Computed values

| Crystal | Symmetry | Functional | Result |
|---|---|---|---|
| CaB4 (calcium tetraboride) | P4/mbm | DFT (LDA) | shear modulus 122 GPa; elastic modulus 291 GPa |
| Pd48AlP15 | Cm | DFT-r2SCAN | ρ_calc 9.91 g/cm³; signed distance to the hull of all other phases (positive above) 4 meV atom⁻¹; energy of cohesion 4.44 eV/atom; N(EF) 0.32 per eV per atom |
| ordered Mg0.5Cd0.5Se | I-42d | r2SCAN+rVV10 | shear modulus 16 GPa; elastic modulus 43 GPa |
| Pr2Co2Al | Immm | DFT-PBEsol | shear modulus 24 GPa; elastic modulus 66 GPa |